Simulation summary

We ran DD-PBE0 on HSE06 geometries on Al-site Na in AlN (charge +1, spin 3/2, about C3v symmetry, nucleus: Al with 4 N at 1.87 to 1.91 Å, 1.91 Å from the atom with the most spin, mean of 3 alike) (remark: the isotropic part lacks core polarization) and found that its a_iso(²⁷Al) is -7.81 MHz and its ²⁷Al anisotropic hyperfine constant b (A∥ = a + 2b) is 0.40 MHz.